With PBEsol, we obtain for the band of the rock of GeH2 bonded to two Si (one mode per cell) at the reacting site before the step H* + H* → H2(g) (with one atom from each of two neighbouring top atoms that aren't dimerised (GeH-H and GeH-H); each site atom also has an outer H) on H/Si(001)-(2×1) (cell covering 2.4 square nanometres) (remark: not checked against measurements; less sure, as it couples to atoms that were held) an infrared intensity I_⊥ (per cell, field perpendicular to the surface plane) of 0.1 km/mol.
With PBEsol, we obtain for the band of the symmetric N-H stretch of weakly hydrogen-bonded NH2 bonded to Si (one mode per cell) at the reacting site after the step N-H* + SiMe3Cl → N-SiMe3* + HCl on β-Si3N4(0001) surface terminated with 6.0 NH2 and 6.0 NH per nm² (cell covering 1.5 square nanometres) (remark: not checked against measurements; the product may have lower forms) an infrared intensity I_⊥ (per cell, field perpendicular to the surface plane) of 0.2 km/mol.
Calculations on the band of the antisymmetric C-H stretch of CH3 bonded to C (12 modes per cell) at the reacting site after the step O-H* + Mo(NtBu)2(NMe2)2 → O-Mo(NtBu)2(NMe2)* + HNMe2 on α-cristobalite SiO2(101) with a single-silanol density of 4.9 nm⁻² (cell covering 1.6 square nanometres) with PBEsol (remark: not checked against measurements; the product may have lower forms) yield an infrared intensity I_⊥ (per cell, field perpendicular to the surface plane) of 30 km/mol.